Calculations on Sc₆Bi₅Te (C2/m) with r2SCAN+rVV10 yield a shear modulus of 39.4 GPa, a Young's modulus of 98.7 GPa, a Poisson ratio of 0.25, a density of 7.53 g/cm³, a hydrostatic bulk modulus of 66.6 GPa and a universal anisotropy index of 0.96.
Calculations on ScFe₄B (P6/mmm) with r2SCAN yield a plasma frequency of 3.59 eV, a rms Fermi velocity of 4.03 ×10⁵ m/s, a resistivity times mean free path of 17.8 ×10⁻¹⁶ Ω m², a lowest plasma frequency of 2.79 eV, a highest plasma frequency of 4.81 eV and a resistivity times mean free path along best axis of 12.2 ×10⁻¹⁶ Ω m².
Calculations on Cs₂CeO₃ (Cmc2₁) with r2SCAN yield an energy above hull of 0.0 meV/atom, a cohesive energy of 4.83 eV/atom and a density of 5.22 g/cm³.
With r2SCAN, we obtain for Ta₄NbW₄ (I4/mmm) a plasma frequency of 6.43 eV, a rms Fermi velocity of 5.62 ×10⁵ m/s, a resistivity times mean free path of 7.45 ×10⁻¹⁶ Ω m², a lowest plasma frequency of 5.96 eV, a highest plasma frequency of 7.29 eV and a resistivity times mean free path along best axis of 5.78 ×10⁻¹⁶ Ω m².